Relaxed structures from a DFT study of Al(N(CH3)2)2Cp adsorbed on Al/Ru-terminated RuAl(110)

They can include metastable forms and reference structures, such as a clean host or a free molecule. Learned potentials proposed many of the starting structures, and made any amorphous part.

A slab (Al57C9H17N2Ru56), relaxed in rev-vdW-DF2 with the first 56 atoms held:
141
Lattice="14.6617 0 0 -4.8872 12.0953 0 0 0 22.5" pbc="T T F"
Al 3.665 0 6
Al 10.996 0 6
Ru 1.222 0.864 6
Ru 8.553 0.864 6
Al 6.109 1.728 6
Al 13.44 1.728 6
Ru 3.665 2.592 6
Ru 10.996 2.592 6
Al 1.222 3.456 6
Al 8.553 3.456 6
Ru -1.222 4.32 6
Ru 6.109 4.32 6
Al 3.665 5.184 6
Al 10.996 5.184 6
Ru 1.222 6.048 6
Ru 8.553 6.048 6
Al -1.222 6.912 6
Al 6.109 6.912 6
Ru 3.665 7.776 6
Ru 10.996 7.776 6
Al 1.222 8.639 6
Al 8.553 8.639 6
Ru -1.222 9.503 6
Ru 6.109 9.503 6
Al -3.665 10.367 6
Al 3.665 10.367 6
Ru 1.222 11.231 6
Ru 8.553 11.231 6
Al 0 0 8.116
Al 7.331 0 8.116
Ru 4.887 0.864 8.116
Ru 12.218 0.864 8.116
Al 2.444 1.728 8.116
Al 9.774 1.728 8.116
Ru 0 2.592 8.116
Ru 7.331 2.592 8.116
Al 4.887 3.456 8.116
Al 12.218 3.456 8.116
Ru 2.444 4.32 8.116
Ru 9.774 4.32 8.116
Al 0 5.184 8.116
Al 7.331 5.184 8.116
Ru -2.444 6.048 8.116
Ru 4.887 6.048 8.116
Al 2.444 6.912 8.116
Al 9.774 6.912 8.116
Ru 0 7.776 8.116
Ru 7.331 7.776 8.116
Al -2.444 8.639 8.116
Al 4.887 8.639 8.116
Ru 2.444 9.503 8.116
Ru 9.774 9.503 8.116
Al 0 10.367 8.116
Al 7.331 10.367 8.116
Ru -2.444 11.231 8.116
Ru 4.887 11.231 8.116
Al 3.671 0.006 10.195
Al 10.984 0.009 10.19
Ru 1.225 0.859 10.213
Ru 8.537 0.866 10.201
Al 6.098 1.728 10.213
Al 13.441 1.742 10.191
Ru 3.659 2.59 10.213
Ru 10.982 2.603 10.203
Al 1.219 3.46 10.211
Al 8.556 3.467 10.23
Ru -1.228 4.337 10.204
Ru 6.102 4.319 10.213
Al 3.655 5.179 10.199
Ru 8.562 6.04 10.211
Ru 1.223 6.06 10.203
Al -1.231 6.912 10.232
Al 6.124 6.923 10.21
Ru 3.672 7.769 10.212
Ru 11.002 7.766 10.211
Al 1.231 8.647 10.213
Ru -1.217 9.51 10.216
Ru 6.105 9.512 10.221
Al -3.682 10.357 10.206
Al 3.659 10.365 10.198
Ru 1.221 11.234 10.212
Ru 8.545 11.244 10.222
Al 10.998 5.183 10.293
Al 8.551 8.647 10.284
Al 9.773 6.916 12.235
Al 7.318 0.008 12.348
Ru 4.864 0.851 12.31
Ru 12.221 0.867 12.271
Al 9.762 1.692 12.296
Ru -0.02 2.567 12.293
Ru 7.319 2.587 12.294
Al 4.892 3.439 12.347
Al 12.205 3.473 12.266
Ru 2.459 4.313 12.309
Al 0.048 5.164 12.299
Al 7.343 5.202 12.311
Ru 4.876 6.022 12.278
Al 2.453 6.915 12.345
Ru 0.02 7.778 12.297
Al -2.456 8.628 12.309
Al 4.898 8.615 12.33
Ru 2.476 9.518 12.308
Al 0.024 10.356 12.349
Al 7.343 10.355 12.301
Ru -2.417 11.229 12.273
Ru 4.886 11.228 12.283
Al -4.871 12.078 12.332
Al 2.425 1.728 12.351
Ru 9.741 4.248 12.501
Ru -2.354 6.053 12.501
Ru 7.332 7.754 12.459
Ru 9.804 9.497 12.46
C 7.528 8.809 14.436
C 8.741 9.666 14.435
Al 10.584 5.774 14.46
C 7.944 7.441 14.585
C 9.891 8.817 14.584
N 9.756 4.09 14.775
N -2.213 5.997 14.775
H 6.584 9.183 14.838
H 8.703 10.682 14.837
H 11.473 2.818 14.897
H -1.589 3.954 14.904
H 7.808 4.913 15.045
C 9.433 7.4 14.958
H -2.338 8.109 15.04
H 7.88 3.136 15.078
H 7.261 6.744 15.072
H -0.687 7.447 15.074
H 10.777 9.227 15.07
H 9.924 2.011 15.188
H -0.312 5.144 15.196
C 10.486 2.949 15.355
C 8.41 4.062 15.377
C -1.384 4.929 15.361
C -1.737 7.258 15.373
H 9.465 7.355 16.076
H 10.609 3.082 16.448
H 8.475 4.082 16.483
H -1.553 4.861 16.453
H -1.778 7.206 16.48

A slab (Al57C9H17N2Ru56), relaxed in rev-vdW-DF2 with the first 56 atoms held:
141
Lattice="14.6617 0 0 -4.8872 12.0953 0 0 0 22.5" pbc="T T F"
Al 3.665 0 6
Al 10.996 0 6
Ru 1.222 0.864 6
Ru 8.553 0.864 6
Al 6.109 1.728 6
Al 13.44 1.728 6
Ru 3.665 2.592 6
Ru 10.996 2.592 6
Al 1.222 3.456 6
Al 8.553 3.456 6
Ru -1.222 4.32 6
Ru 6.109 4.32 6
Al 3.665 5.184 6
Al 10.996 5.184 6
Ru 1.222 6.048 6
Ru 8.553 6.048 6
Al -1.222 6.912 6
Al 6.109 6.912 6
Ru 3.665 7.776 6
Ru 10.996 7.776 6
Al 1.222 8.639 6
Al 8.553 8.639 6
Ru -1.222 9.503 6
Ru 6.109 9.503 6
Al -3.665 10.367 6
Al 3.665 10.367 6
Ru 1.222 11.231 6
Ru 8.553 11.231 6
Al 0 0 8.116
Al 7.331 0 8.116
Ru 4.887 0.864 8.116
Ru 12.218 0.864 8.116
Al 2.444 1.728 8.116
Al 9.774 1.728 8.116
Ru 0 2.592 8.116
Ru 7.331 2.592 8.116
Al 4.887 3.456 8.116
Al 12.218 3.456 8.116
Ru 2.444 4.32 8.116
Ru 9.774 4.32 8.116
Al 0 5.184 8.116
Al 7.331 5.184 8.116
Ru -2.444 6.048 8.116
Ru 4.887 6.048 8.116
Al 2.444 6.912 8.116
Al 9.774 6.912 8.116
Ru 0 7.776 8.116
Ru 7.331 7.776 8.116
Al -2.444 8.639 8.116
Al 4.887 8.639 8.116
Ru 2.444 9.503 8.116
Ru 9.774 9.503 8.116
Al 0 10.367 8.116
Al 7.331 10.367 8.116
Ru -2.444 11.231 8.116
Ru 4.887 11.231 8.116
Al 3.655 0 10.195
Al 11.007 0.011 10.23
Ru 1.202 0.883 10.225
Ru 8.547 0.852 10.204
Al 6.11 1.742 10.192
Ru 3.656 2.606 10.241
Ru 10.985 2.571 10.19
Al 8.547 3.452 10.22
Ru -1.196 4.302 10.203
Ru 6.114 4.338 10.193
Al 3.648 5.178 10.25
Al 11.002 5.185 10.216
Ru 1.23 6.041 10.232
Ru 8.561 6.041 10.213
Al -1.227 6.905 10.209
Al 6.127 6.923 10.204
Ru 3.681 7.773 10.205
Ru 11 7.776 10.213
Al 1.236 8.641 10.195
Al 8.549 8.635 10.207
Ru -1.216 9.499 10.209
Ru 6.101 9.512 10.205
Al -3.665 10.372 10.19
Al 3.654 10.361 10.21
Ru 1.215 11.237 10.21
Ru 8.544 11.234 10.21
Al 13.428 1.721 10.297
Al 1.225 3.454 10.277
Al 12.18 3.479 12.155
Al 14.637 0.022 12.279
Ru 4.915 0.846 12.274
Al 2.45 1.683 12.271
Al 9.756 1.744 12.296
Ru 7.291 2.568 12.303
Al 4.902 3.501 12.276
Ru 9.754 4.339 12.326
Al -0.016 5.21 12.267
Al 7.338 5.167 12.342
Ru -2.45 6.068 12.343
Ru 4.944 6.085 12.294
Al 2.482 6.914 12.315
Al 9.768 6.923 12.344
Ru 0.014 7.812 12.278
Ru 7.334 7.779 12.313
Al -2.434 8.622 12.344
Al 4.887 8.658 12.349
Ru 2.431 9.486 12.309
Ru 9.798 9.516 12.283
Al 7.339 10.342 12.317
Al 0.003 10.381 12.347
Ru -2.445 11.199 12.286
Ru 4.885 11.227 12.288
Al 2.465 12.072 12.344
Ru 12.162 0.829 12.505
Ru 0.05 2.605 12.638
Ru 2.427 4.341 12.552
H 10.144 4.044 14.325
H 12.372 5.528 14.282
C 1.529 2.268 14.391
Al 12.925 2.373 14.394
C 2.842 3.002 14.355
C 1.216 4.607 14.511
H 3.776 2.483 14.591
C 0.492 3.279 14.638
C 2.628 4.393 14.664
N 12.449 0.593 14.818
H 0.744 5.546 14.815
H 1.494 1.308 14.915
H 9.608 12.079 14.902
H 10.346 0.753 15.115
H 3.365 5.077 15.085
H 8.438 10.757 15.098
C 10.564 3.67 15.343
C 12.472 5.04 15.343
C 8.631 11.82 15.339
N 11.997 3.695 15.363
H 6.126 11.23 15.368
C 11.208 0.212 15.517
H 10.15 2.667 15.484
H -0.041 3.167 15.612
H -1.131 5.127 15.605
H 11.88 5.701 15.996
H 10.126 4.356 16.087
H 8.703 11.917 16.44
H 11.291 0.402 16.605

A slab (Al57C9H17N2Ru56), relaxed in rev-vdW-DF2 with the first 56 atoms held:
141
Lattice="14.6617 0 0 -4.8872 12.0953 0 0 0 22.5" pbc="T T F"
Al 3.665 0 6
Al 10.996 0 6
Ru 1.222 0.864 6
Ru 8.553 0.864 6
Al 6.109 1.728 6
Al 13.44 1.728 6
Ru 3.665 2.592 6
Ru 10.996 2.592 6
Al 1.222 3.456 6
Al 8.553 3.456 6
Ru -1.222 4.32 6
Ru 6.109 4.32 6
Al 3.665 5.184 6
Al 10.996 5.184 6
Ru 1.222 6.048 6
Ru 8.553 6.048 6
Al -1.222 6.912 6
Al 6.109 6.912 6
Ru 3.665 7.776 6
Ru 10.996 7.776 6
Al 1.222 8.639 6
Al 8.553 8.639 6
Ru -1.222 9.503 6
Ru 6.109 9.503 6
Al -3.665 10.367 6
Al 3.665 10.367 6
Ru 1.222 11.231 6
Ru 8.553 11.231 6
Al 0 0 8.116
Al 7.331 0 8.116
Ru 4.887 0.864 8.116
Ru 12.218 0.864 8.116
Al 2.444 1.728 8.116
Al 9.774 1.728 8.116
Ru 0 2.592 8.116
Ru 7.331 2.592 8.116
Al 4.887 3.456 8.116
Al 12.218 3.456 8.116
Ru 2.444 4.32 8.116
Ru 9.774 4.32 8.116
Al 0 5.184 8.116
Al 7.331 5.184 8.116
Ru -2.444 6.048 8.116
Ru 4.887 6.048 8.116
Al 2.444 6.912 8.116
Al 9.774 6.912 8.116
Ru 0 7.776 8.116
Ru 7.331 7.776 8.116
Al -2.444 8.639 8.116
Al 4.887 8.639 8.116
Ru 2.444 9.503 8.116
Ru 9.774 9.503 8.116
Al 0 10.367 8.116
Al 7.331 10.367 8.116
Ru -2.444 11.231 8.116
Ru 4.887 11.231 8.116
Al 3.684 0.009 10.21
Ru 1.237 0.858 10.201
Ru 8.551 0.867 10.227
Al 6.095 1.72 10.197
Al 13.447 1.726 10.222
Ru 3.658 2.599 10.209
Ru 11.014 2.59 10.203
Al 1.212 3.45 10.206
Al 8.554 3.464 10.201
Ru -1.223 4.325 10.21
Ru 6.094 4.315 10.196
Al 3.657 5.187 10.207
Al 10.993 5.188 10.19
Ru 1.217 6.043 10.211
Ru 8.545 6.057 10.203
Al -1.223 6.921 10.21
Al 6.112 6.914 10.219
Ru 3.662 7.775 10.208
Ru 10.99 7.794 10.208
Al 1.216 8.636 10.216
Ru -1.226 9.518 10.207
Ru 6.105 9.494 10.234
Al -3.684 10.359 10.238
Ru 1.232 11.222 10.198
Ru 8.558 11.231 10.196
Al 6.096 12.092 10.248
Al 8.555 8.639 10.287
Al 3.689 10.384 10.254
Al 7.362 10.32 12.191
Al -0.007 0.022 12.279
Ru 4.908 0.877 12.314
Al 2.456 1.727 12.344
Al 9.74 1.794 12.252
Ru 0.012 2.6 12.303
Ru 7.285 2.582 12.281
Al 12.226 3.418 12.333
Al 4.851 3.468 12.345
Ru 2.411 4.317 12.297
Ru 9.801 4.342 12.287
Al 7.332 5.113 12.287
Al -0.023 5.192 12.35
Ru 4.876 6.048 12.287
Ru 12.196 6.028 12.287
Al 2.443 6.905 12.345
Al 9.775 6.961 12.27
Ru 0.001 7.771 12.31
Al -2.422 8.632 12.316
Al 4.896 8.653 12.302
Ru 2.433 9.487 12.296
Al 0.008 10.373 12.341
Ru -2.427 11.242 12.286
Al 2.438 12.068 12.298
Ru 12.197 0.819 12.391
Ru 7.294 7.651 12.477
Ru 9.817 9.552 12.542
Ru 4.891 11.253 12.719
C 6.488 11.933 14.273
H 12.239 0.585 14.375
Al 7.999 9.12 14.447
C 10.029 0.343 14.551
H 9.772 1.391 14.729
C 5.134 10.154 14.693
H 9.444 6.561 14.847
N 7.446 7.326 14.764
N 9.788 9.652 14.823
C 4.297 11.316 14.807
C 6.597 10.537 14.944
H 5.327 7.487 14.995
H 10.883 7.828 15.039
H 4.723 9.183 14.968
H 9.14 11.68 15.007
H 8.178 5.343 15.052
H 3.255 11.344 15.124
H 5.979 5.858 15.199
H -3.767 11.436 15.183
C 8.455 6.389 15.288
H -2.85 9.303 15.345
C 6.174 6.929 15.398
C 9.903 11.002 15.41
C 10.822 8.83 15.475
H 6.755 10.689 16.043
H 8.538 6.482 16.389
H 6.217 7.067 16.497
H 9.789 10.956 16.511
H 10.623 8.743 16.562
